DFT results

formula  method  remark  result  measured
Ge/GaAs grown on GaAs(110)  HSE06 + spin-orbit coupling  this method failed a lab check: barrier for electrons  electron barrier from Ge into GaAs 0.0106 eV  the interface of Ge with GaAs: conduction band offset 0.268 eV (GaAs's edge is the higher, 300 K)
InSb (110)/CdTe (110) heterojunction  r2SCAN+rVV10 with HSE06 band edges  -  hole barrier from InSb into CdTe 0.735 eV; electron barrier from CdTe into InSb -0.467 eV  the interface of InSb with CdTe: valence band offset 0.87 eV (in size, (100) face, room temperature deposit, not ordered, abrupt interface, soft X-ray photoemission)
InSb (110) on LaGaO3 (100)  r2SCAN+rVV10  -  interfacial work of separation 0.714 J m⁻²; minimum interfacial distance 2.12 Å; interface dipole 0.374 eV  -
Pnma YScO3(100) on Cc Cu2GeSe3(010)  r2SCAN+rVV10  -  interfacial work of separation 1.16 J m⁻²; minimum interfacial distance 1.84 Å; interface dipole -1.51 eV  -